DFT results

According to DFT (r2SCAN), TaPd₂Cu (space group Pmmn, No. 59) has an Im ε_inter at ħω = 0.5 eV of 28, an Im ε_inter at ħω = 0.75 eV of 21, an Im ε_inter at ħω = 1 eV of 21, an Im ε_inter at ħω = 1.25 eV of 21, an Im ε_inter at ħω = 1.5 eV of 21 and an Im ε_inter at ħω = 2 eV of 26.
According to DFT (r2SCAN), ScHf2Ga9 (space group P4/mmm) has an Im ε_inter at ħω = 0.5 eV of 126, an Im ε_inter at ħω = 0.75 eV of 52, an Im ε_inter at ħω = 1 eV of 31, an Im ε_inter at ħω = 1.25 eV of 25, an Im ε_inter at ħω = 1.5 eV of 20 and an Im ε_inter at ħω = 2 eV of 20.
At the DFT (r2SCAN) level, CaYB₁₂ (space group Fm-3m, No. 225) shows an Im ε_inter at ħω = 0.5 eV of 16, an Im ε_inter at ħω = 0.75 eV of 15, an Im ε_inter at ħω = 1 eV of 4.0, an Im ε_inter at ħω = 1.25 eV of 1.7, an Im ε_inter at ħω = 1.5 eV of 1.0 and an Im ε_inter at ħω = 2 eV of 0.78.
According to DFT (r2SCAN), ZrTiMoPt (space group F-43m, No. 216) has an Im ε_inter at ħω = 0.5 eV of 62, an Im ε_inter at ħω = 0.75 eV of 63, an Im ε_inter at ħω = 1 eV of 42, an Im ε_inter at ħω = 1.25 eV of 44, an Im ε_inter at ħω = 1.5 eV of 40 and an Im ε_inter at ħω = 2 eV of 26.
According to DFT (r2SCAN), InCrSe₂ (space group R3m, No. 160) has an Im ε_inter at ħω = 3 eV of 13 and an Im ε_inter at ħω = 5 eV of 7.9.
At the DFT (r2SCAN) level, ScZrPSe (space group R3m, No. 160) shows an Im ε_inter at ħω = 0.5 eV of 74, an Im ε_inter at ħω = 0.75 eV of 43, an Im ε_inter at ħω = 1 eV of 29, an Im ε_inter at ħω = 1.25 eV of 21, an Im ε_inter at ħω = 1.5 eV of 16 and an Im ε_inter at ħω = 2 eV of 9.0.
At the DFT (r2SCAN) level, Ca₂Pd₅Au₁₂ (space group R-3m, No. 166) shows an Im ε_inter at ħω = 0.5 eV of 53, an Im ε_inter at ħω = 0.75 eV of 25, an Im ε_inter at ħω = 1 eV of 23, an Im ε_inter at ħω = 1.25 eV of 24, an Im ε_inter at ħω = 1.5 eV of 23 and an Im ε_inter at ħω = 2 eV of 16.
At the r2SCAN+rVV10 level, La4Bi2N (space group I4/mmm) shows an Im ε_inter at ħω = 3 eV of 9.0 and an Im ε_inter at ħω = 5 eV of 9.7.
According to DFT (r2SCAN), La₂Mg₆Ge₃ (space group P-62m, No. 189) has an Im ε_inter at ħω = 3 eV of 19 and an Im ε_inter at ħω = 5 eV of 5.2.
According to r2SCAN+rVV10, Ca4RhCuZn2 (space group P-6m2) has an Im ε_inter at ħω = 0.5 eV of 66, an Im ε_inter at ħω = 0.75 eV of 24, an Im ε_inter at ħω = 1 eV of 14, an Im ε_inter at ħω = 1.25 eV of 14, an Im ε_inter at ħω = 1.5 eV of 13 and an Im ε_inter at ħω = 2 eV of 7.8.
At the DFT (r2SCAN) level, CaIn6Bi (space group Cmmm) shows an Im ε_inter at ħω = 3 eV of 7.8 and an Im ε_inter at ħω = 5 eV of 2.6.
According to DFT (r2SCAN), Zr₃SiN (space group Cmcm, No. 63) has an Im ε_inter at ħω = 0.5 eV of 42, an Im ε_inter at ħω = 0.75 eV of 34, an Im ε_inter at ħω = 1 eV of 30, an Im ε_inter at ħω = 1.25 eV of 28, an Im ε_inter at ħω = 1.5 eV of 22 and an Im ε_inter at ħω = 2 eV of 16.
According to DFT (r2SCAN), Y₂RhAgC (space group P4/mmm, No. 123) has an Im ε_inter at ħω = 0.5 eV of 47, an Im ε_inter at ħω = 0.75 eV of 23, an Im ε_inter at ħω = 1 eV of 20, an Im ε_inter at ħω = 1.25 eV of 17, an Im ε_inter at ħω = 1.5 eV of 14 and an Im ε_inter at ħω = 2 eV of 12.
According to DFT (r2SCAN), BaZnSi (space group P6₃/mmc, No. 194) has an Im ε_inter at ħω = 3 eV of 14 and an Im ε_inter at ħω = 5 eV of 7.5.
According to DFT (r2SCAN), TiPd₄ (space group I4/m, No. 87) has an Im ε_inter at ħω = 3 eV of 17 and an Im ε_inter at ħω = 5 eV of 5.7.
At the DFT (r2SCAN) level, Pd₄AgSe (space group P2₁/m, No. 11) shows an Im ε_inter at ħω = 3 eV of 12 and an Im ε_inter at ħω = 5 eV of 4.5.
At the r2SCAN+rVV10 level, SrAgSb₂ (space group Pnma, No. 62) shows an Im ε_inter at ħω = 0.5 eV of 53, an Im ε_inter at ħω = 0.75 eV of 29, an Im ε_inter at ħω = 1 eV of 18, an Im ε_inter at ħω = 1.25 eV of 14, an Im ε_inter at ħω = 1.5 eV of 11 and an Im ε_inter at ħω = 2 eV of 11.
At the DFT (r2SCAN) level, Ba3Pd2Ag7 (space group R-3m) shows an Im ε_inter at ħω = 3 eV of 8.0 and an Im ε_inter at ħω = 5 eV of 4.4.
At the DFT (r2SCAN) level, Sc₃CoC₄ (space group Immm, No. 71) shows an Im ε_inter at ħω = 0.5 eV of 34, an Im ε_inter at ħω = 0.75 eV of 14, an Im ε_inter at ħω = 1 eV of 13, an Im ε_inter at ħω = 1.25 eV of 15, an Im ε_inter at ħω = 1.5 eV of 16 and an Im ε_inter at ħω = 2 eV of 18.
At the DFT (r2SCAN) level, AgTa₂O₆ (space group P4/mmm, No. 123) shows an Im ε_inter at ħω = 0.5 eV of 5.1, an Im ε_inter at ħω = 0.75 eV of 3.6, an Im ε_inter at ħω = 1 eV of 1.5, an Im ε_inter at ħω = 1.25 eV of 0.57, an Im ε_inter at ħω = 1.5 eV of 2.7 and an Im ε_inter at ħω = 2 eV of 1.5.
According to DFT (r2SCAN), YCu₄Al (space group Cmmm, No. 65) has an Im ε_inter at ħω = 0.5 eV of 86, an Im ε_inter at ħω = 0.75 eV of 47, an Im ε_inter at ħω = 1 eV of 26, an Im ε_inter at ħω = 1.25 eV of 22, an Im ε_inter at ħω = 1.5 eV of 15 and an Im ε_inter at ħω = 2 eV of 6.9.
At the DFT (r2SCAN) level, La₂IrCu (space group P2₁/m, No. 11) shows an Im ε_inter at ħω = 0.5 eV of 65, an Im ε_inter at ħω = 0.75 eV of 32, an Im ε_inter at ħω = 1 eV of 20, an Im ε_inter at ħω = 1.25 eV of 18, an Im ε_inter at ħω = 1.5 eV of 18 and an Im ε_inter at ħω = 2 eV of 16.
At the DFT (r2SCAN) level, V12RuSi3 (space group Pmmm) shows an Im ε_inter at ħω = 0.5 eV of 128, an Im ε_inter at ħω = 0.75 eV of 78, an Im ε_inter at ħω = 1 eV of 60, an Im ε_inter at ħω = 1.25 eV of 55, an Im ε_inter at ħω = 1.5 eV of 47 and an Im ε_inter at ħω = 2 eV of 29.
According to r2SCAN+rVV10, AgPd₂Te₄ (space group P2/m, No. 10) has an Im ε_inter at ħω = 3 eV of 7.1 and an Im ε_inter at ħω = 5 eV of 5.9.
According to r2SCAN+rVV10, SrPtSb (space group P-6m2, No. 187) has an Im ε_inter at ħω = 0.5 eV of 8.7, an Im ε_inter at ħω = 0.75 eV of 4.6, an Im ε_inter at ħω = 1 eV of 5.2, an Im ε_inter at ħω = 1.25 eV of 24, an Im ε_inter at ħω = 1.5 eV of 15 and an Im ε_inter at ħω = 2 eV of 5.8.
According to DFT (r2SCAN), Sr₂Pd₅Sn₄ (space group Fmmm, No. 69) has an Im ε_inter at ħω = 3 eV of 9.1 and an Im ε_inter at ħω = 5 eV of 6.0.
According to DFT (r2SCAN), SrIrAl₂ (space group R3m, No. 160) has an Im ε_inter at ħω = 0.5 eV of 13, an Im ε_inter at ħω = 0.75 eV of 34, an Im ε_inter at ħω = 1 eV of 29, an Im ε_inter at ħω = 1.25 eV of 30, an Im ε_inter at ħω = 1.5 eV of 20 and an Im ε_inter at ħω = 2 eV of 10.
According to DFT (r2SCAN), Ba3Pd3In (space group Cmcm) has an Im ε_inter at ħω = 3 eV of 8.3 and an Im ε_inter at ħω = 5 eV of 3.5.
At the DFT (r2SCAN) level, CaY2Zr3N6 (space group C2/m) shows an Im ε_inter at ħω = 3 eV of 2.9 and an Im ε_inter at ħω = 5 eV of 3.3.
According to DFT (r2SCAN), TaV₂Co₅ (space group I4/mmm, No. 139) has an Im ε_inter at ħω = 3 eV of 26 and an Im ε_inter at ħω = 5 eV of 11.
At the DFT (r2SCAN) level, Co₃NiN (space group Pm-3m, No. 221) shows an Im ε_inter at ħω = 0.5 eV of 42, an Im ε_inter at ħω = 0.75 eV of 38, an Im ε_inter at ħω = 1 eV of 37, an Im ε_inter at ħω = 1.25 eV of 27, an Im ε_inter at ħω = 1.5 eV of 23 and an Im ε_inter at ħω = 2 eV of 18.
At the DFT (r2SCAN) level, Ca2PtZn6 (space group P-3m1) shows an Im ε_inter at ħω = 3 eV of 7.0 and an Im ε_inter at ħω = 5 eV of 4.4.